DFT results

Within HSE06, the Ti6PtTe2(10-10) surface in P-62m, no. 189 (t_film = 6.2 Å) (remark: doubtful: it includes the strain energy of another functional's geometry) is found to have a surface energy γ of 1.4 J/m2.